DFT results

MACE-MPA-0 (machine-learned potential) run on tetragonal AlGa2As3 [I-4m2] finished: lowest optical phonon frequency at Γ (imaginary shown as negative) = 76.77 1/cm